Al₃GaMnRh₂ [R3m, #160] / DFT-r2SCAN / mass density: 6.61 g/cm^3 / ΔE vs. competing phases: 26 meV/atom / cohesive energy (E_coh): 4.71 eV per atom / density of states at the Fermi level: 0.27 per eV per atom